{"formula": "wurtzite aluminum nitride", "sg": "P6_3mc, #186", "case": "boron atom occupying an aluminum lattice site next to a hafnium atom occupying an aluminum lattice site (BAl–HfAl), charge 0, spin 1/2, about C1 symmetry, nucleus: Al with 4 N at 1.85 to 1.90 Å, 3.26 Å from the atom with the most spin", "xc": "hybrid DFT (HSE06)", "²⁷Al quadrupolar coupling constant [MHz]": 2.48, "EFG asymmetry parameter η": 0.31, "Voronoi spin population of the atom [electrons]": 0.013, "s-orbital spin population in the atom's PAW sphere [electrons]": 0.005, "l = 1 component of the spin population in the atom's PAW sphere [electrons]": 0.005, "Nd↑ − Nd↓ in the atom's PAW sphere [electrons]": 0.001}